First-principles data

DFT-r2SCAN gives C1 Dy1 Rh3 (space group Pm$\bar{3}$m) a states at the Fermi level per eV per atom of its element (Dy 5d) of 0.014, a states at the Fermi level per eV per atom of its element (Rh 4d) of 0.12 and a states at the Fermi level per eV per atom of its element (C 2p) of 0.053.
DFT-r2SCAN gives Ga1 Ni1 Pt1 Sc1 (space group P$\bar{6}$m2) a width of hyperbolic range of 0.00 eV and a mean interband ε2 from 800 to 2500 nm of 34.
r2SCAN+rVV10 gives Sb1 Se3 Tl3 (space group P2$_1$3) an electrons per atom (filled shells, Se 4p) of 4.5 and a band centre from the valence band top (filled shells, Se 4p) of -2.16 eV.
DFT-r2SCAN predicts that LaMg2Sn2 (space group P4/mmm) has a nearest neighbours (Sn–Sn) of 2.79 Å, a nearest neighbours (Mg–Sn) of 2.93 Å and a nearest neighbours (La–Sn) of 3.50 Å.